First-principles data

Q: What does DFT (r2SCAN) give for La5AuGa4Al15 [I4mm, No. 107]?
A: The ε′(633 nm) is -5.2 and the imaginary permittivity ε″ at 633 nm is 26.

Task: estimate the r2SCAN+U result for Rb2WF6 [P-3m1, No. 164].
Answer: zz component of the Rb electric-field-gradient tensor in its principal axis system -0.25 ×10²¹ V/m², quadrupole asymmetry parameter for rubidium 0.00, magnitude of the Rb quadrupole coupling constant 0.811 MHz, highest-frequency Rb NQR line 0.406 MHz, zz component of the W electric-field-gradient tensor in its principal axis system 40.4 ×10²¹ V/m² and quadrupole asymmetry parameter for tungsten 0.00

Task: estimate the DFT (r2SCAN) result for TiMoN2 [P4/mmm, No. 123].
Answer: mean Bader effective charge QB of Ti 1.83 e, mean Bader effective charge QB of Mo 1.62 e and mean Bader effective charge QB of N -1.73 e

Task: estimate the r2SCAN+U result for CrHPO3·2H2O [P212121, No. 19].
Answer: formation energy per atom -1.48 eV atom⁻¹

Q: What does r2SCAN+rVV10 give for Co3AuSb12 [R-3, No. 148]?
A: The shortest Co–Sb bond length is 2.50 Å and the shortest Au–Sb bond length is 2.73 Å.

Task: estimate the DFT (r2SCAN) result for CaCu3Se3 [R-3].
Answer: density of electronic states at εF 0.58 per eV per atom

Q: What does DFT (r2SCAN) give for MgRh4Zn8 [I4/mmm]?
A: The zz component of the Mg electric-field-gradient tensor in its principal axis system is 1.38 ×10²¹ V/m², the quadrupole asymmetry parameter for magnesium is 0.00, the magnitude of the Mg quadrupole coupling constant is 6.62 MHz, the highest-frequency Mg NQR line is 1.99 MHz, the zz component of the Rh electric-field-gradient tensor in its principal axis system is -12.1 ×10²¹ V/m² and the quadrupole asymmetry parameter for rhodium is 0.16.

Task: estimate the DFT (r2SCAN) result for Zr4C2Sb [Cmcm, No. 63].
Answer: 4d-projected electron count per Zr site in the occupied bands 3.0, occupied Zr 4d band centre relative to EF -2.53 eV, 2p-projected electron count per C site in the occupied bands 3.3, occupied C 2p band centre relative to EF -3.02 eV, 5s-projected electron count per Sb site in the occupied bands 1.5 and occupied Sb 5s band centre relative to EF -10.39 eV

Task: estimate the DFT (r2SCAN) result for MgNiSn2 [Cmmm, No. 65].
Answer: volume 21.1 A^3/atom

Task: estimate the r2SCAN+rVV10 result for Mg2TeS [R3m, No. 160].
Answer: second-order elastic constant C11 73.5 GPa, second-order elastic constant C12 34.0 GPa, second-order elastic constant C13 30.3 GPa, second-order elastic constant C33 82.4 GPa, second-order elastic constant C44 13.2 GPa and second-order elastic constant C14 -6.8 GPa

Task: estimate the r2SCAN+rVV10 result for BaYBr4 [C2/c, No. 15].
Answer: ε2 at 0.5 eV excluding the intraband (Drude) term 5.8, ε2 at 0.75 eV excluding the intraband (Drude) term 2.3, ε2 at 1 eV excluding the intraband (Drude) term 1.2, ε2 at 1.25 eV excluding the intraband (Drude) term 0.86, ε2 at 1.5 eV excluding the intraband (Drude) term 0.66 and ε2 at 2 eV excluding the intraband (Drude) term 0.48

Task: estimate the hybrid DFT (HSE06) result for Ba2LaYSe4 [P2/m, No. 10].
Answer: computed E_gap 0.00 eV